HfAg₉ (C2/m) by r²SCAN => DOS at EF with SOC 0.38 per eV per atom
Na₂AuO₂ (I4/mmm) by r²SCAN => DOS at EF with SOC 0.48 per eV per atom
Hf₂MoSi₂ (P4/mbm) by r²SCAN => DOS at EF with SOC 0.26 per eV per atom
MnPd8Sb2 (Imm2) by r²SCAN => DOS at EF with SOC 0.45 per eV per atom
K₂PuHfTe₄ (P2/m) by r²SCAN+rVV10 => DOS at EF with SOC 0.54 per eV per atom
Pt₃Ga (I4/mcm) by r²SCAN => DOS at EF with SOC 0.56 per eV per atom
EuTl₂ (P6₃/mmc) by r²SCAN => DOS at EF with SOC 0.26 per eV per atom
Ta₂Fe₃Rh (P6₃/mmc) by r²SCAN => DOS at EF with SOC 0.90 per eV per atom, cohesive energy with SOC 5.84 eV per atom
Ce₃Ag₄Sn₄ (Immm) by r²SCAN => DOS at EF with SOC 0.28 per eV per atom
K5Np3O12 (P-62m) by r²SCAN => DOS at EF with SOC 0.69 per eV per atom
Y₃IrAg₂ (P3̄m1) by r²SCAN => DOS at EF with SOC 0.68 per eV per atom
IrO3 (P6322) by r²SCAN => DOS at EF with SOC 0.57 per eV per atom, cohesive energy with SOC 4.37 eV per atom
Zr₃Ru₂Pt (P4/mmm) by r²SCAN => DOS at EF with SOC 0.65 per eV per atom, cohesive energy with SOC 6.46 eV per atom
HfRh₄Zn₃ (R3̄m) by r²SCAN => DOS at EF with SOC 0.40 per eV per atom, cohesive energy with SOC 4.62 eV per atom
Rh2CuSb (Fm-3m) by r²SCAN => DOS at EF with SOC 0.68 per eV per atom
Y₂NiPt₄Al₃ (P4̄m2) by r²SCAN => DOS at EF with SOC 0.49 per eV per atom, cohesive energy with SOC 5.47 eV per atom
In₈GaBi₂ (Immm) by r²SCAN => DOS at EF with SOC 0.44 per eV per atom
HfPd₂Pt₅ (Fmmm) by r²SCAN => DOS at EF with SOC 0.84 per eV per atom
Ca₂GaBiSb (Pmmn) by r²SCAN+rVV10 => DOS at EF with SOC 0.32 per eV per atom
Ca₂MgPd₄Sn₃ (P4̄m2) by r²SCAN => DOS at EF with SOC 0.50 per eV per atom
Sr₂Mg₄Au₃In (P4̄m2) by r²SCAN => DOS at EF with SOC 0.50 per eV per atom
La₁₄Co₃Au₆ (P3m1) by r²SCAN => DOS at EF with SOC 1.01 per eV per atom
USnSe4 (C2/m) by r²SCAN+rVV10 => DOS at EF with SOC 0.32 per eV per atom
Cu₂GaTeS₂ (Cc) by r²SCAN => DOS at EF with SOC 0.52 per eV per atom